formula & system & functional & remark & mean ICOHP for S-Hf pairs where the added S binds to 2 Hf [eV] & ICOBI-derived mean bond order of S–Hf bonds formed by added S having 2 Hf in the first coordination shell \\
\hline
rearranged form of bare monoclinic HfO2(001), after replacing 5.7 O per nm² by S & 1.05 nm² surface cell & r2SCAN+rVV10 & a rebuilt layer, which a real surface needn't reach; from a provisional projection & -5.15 & 0.96 \\